Computed values

tausonite (strontium titanium trioxide), +2.4% biaxial strain in the (110) plane by RPBE -> lowest zone-center optical phonon frequency (negative if imaginary) -263.8 cm^-1
Be2YN2Cl [P-6m2] by SevenNet-l3i5+D3(BJ) (machine-learned potential) -> lowest zone-center optical phonon frequency (negative if imaginary) 45.87 cm^-1
LiPdGa2 [Fm-3m, cubic] by PBE -> lowest zone-center optical phonon frequency (negative if imaginary) 132.1 cm^-1
1T-SnSe2 [P-3m1], at 4 GPa by PBE+D3(BJ) -> lowest zone-center optical phonon frequency (negative if imaginary) 143.5 cm^-1
RuGe [Pm-3m, cubic], -2.4% uniaxial strain along [001] by PET-OMat-S (machine-learned potential) -> lowest zone-center optical phonon frequency (negative if imaginary) 161.7 cm^-1
zinc silicon nitride (ZnSiN2) [P-6m2, hexagonal] by LDA -> lowest zone-center optical phonon frequency (negative if imaginary) -384.6 cm^-1
TlNaCl2 [P4/mmm, tetragonal] by PET-OMat-S (machine-learned potential) -> lowest zone-center optical phonon frequency (negative if imaginary) 21.84 cm^-1
TiTaO4 [P-4m2, tetragonal] by PBEsol -> lowest zone-center optical phonon frequency (negative if imaginary) -182.3 cm^-1
FePt2 [I4/mmm, tetragonal], on the lattice of FeNi2 by EAM (force field) -> lowest zone-center optical phonon frequency (negative if imaginary) 111.0 cm^-1
FePd2Pt [Pmmm, orthorhombic] by EAM (force field) -> lowest zone-center optical phonon frequency (negative if imaginary) 91.67 cm^-1
Sr2N [R-3m], +0.8% uniaxial strain along [0001] by WC -> lowest zone-center optical phonon frequency (negative if imaginary) 107.1 cm^-1
Ga2AlNP2 [Imm2] by PBE -> lowest zone-center optical phonon frequency (negative if imaginary) 90.08 cm^-1
zinc germanium dinitride (ZnGeN2) [R3m, rhombohedral], +1.6% biaxial strain in the (0001) plane, other dimensions held by PBEsol -> lowest zone-center optical phonon frequency (negative if imaginary) 123.0 cm^-1
ZrCoBi [F-43m, cubic], -0.5% uniaxial strain along [001] by MACE-MPA-0 (machine-learned potential) -> lowest zone-center optical phonon frequency (negative if imaginary) 182.0 cm^-1
RbBiF4 [R-3m, rhombohedral] by r2SCAN -> lowest zone-center optical phonon frequency (negative if imaginary) 52.94 cm^-1
Re2FeB2 [P4/mbm, tetragonal] by SevenNet-0 (machine-learned potential) (remark: doubtful: it relaxed to a cell whose proportions differ from the given one's by over 8%) -> lowest zone-center optical phonon frequency (negative if imaginary) 58.27 cm^-1
CdPSe3, 2D sheet by PBEsol -> lowest zone-center optical phonon frequency (negative if imaginary) 14.32 cm^-1
Mg3ZnF8 [Pmmm, orthorhombic] by LDA -> lowest zone-center optical phonon frequency (negative if imaginary) 63.90 cm^-1
c-zirconium(IV) oxide, at 8 GPa by rigid-ion Morse (force field) -> lowest zone-center optical phonon frequency (negative if imaginary) 469.0 cm^-1
OsAl2 [I4/mmm], -0.8% biaxial strain in the (001) plane by r2SCAN -> lowest zone-center optical phonon frequency (negative if imaginary) 262.0 cm^-1
MgAl2O4 [Imma], +1.2% biaxial strain in the (010) plane by PBE -> lowest zone-center optical phonon frequency (negative if imaginary) 218.4 cm^-1
InGaN2 [R-3m, rhombohedral] by MACE-MPA-0 (machine-learned potential) -> lowest zone-center optical phonon frequency (negative if imaginary) 101.4 cm^-1
Ti2Sn3O10 [P-42_1m, tetragonal] by MACE-MPA-0 (machine-learned potential) -> lowest zone-center optical phonon frequency (negative if imaginary) -100.8 cm^-1
Sn2GeSe6 [P-31m], +2.4% biaxial strain in the (0001) plane, other dimensions held by MACE-MPA-0+D3(BJ) (machine-learned potential) -> lowest zone-center optical phonon frequency (negative if imaginary) 45.21 cm^-1
2H-SiGe by rev-vdW-DF2 -> lowest zone-center optical phonon frequency (negative if imaginary) 69.63 cm^-1
rutile hafnium(IV) oxide [P4_2/mnm, tetragonal] by LDA -> lowest zone-center optical phonon frequency (negative if imaginary) 97.70 cm^-1
ZrWSe4 [P4/mmm] by PET-OMat-S (machine-learned potential) -> lowest zone-center optical phonon frequency (negative if imaginary) 48.34 cm^-1
BiSbSeTe2, sheet by PBE -> lowest zone-center optical phonon frequency (negative if imaginary) 35.44 cm^-1
Y2LuScO6 [P3m1] by SevenNet-0 (machine-learned potential) -> lowest zone-center optical phonon frequency (negative if imaginary) 63.70 cm^-1
fluorite-type CoSi2 [Fm-3m], at 6 GPa by PET-OMat-S (machine-learned potential) -> lowest zone-center optical phonon frequency (negative if imaginary) 333.6 cm^-1
ZnCdO2 [P4/mmm], +3.6% biaxial strain in the (100) plane, other dimensions held by PBEsol -> lowest zone-center optical phonon frequency (negative if imaginary) -167.2 cm^-1
WMoN2 [Pmm2], +1% biaxial strain in the (001) plane by PBE -> lowest zone-center optical phonon frequency (negative if imaginary) 80.39 cm^-1